First-principles data

At the r2SCAN+U level, CuKMnO₄ in P2₁/m, #11 shows a ΔEf of -1.49 eV/atom.

According to PBE, MgCuGe in P4/nmm has a ΔEf of -0.19 eV/atom.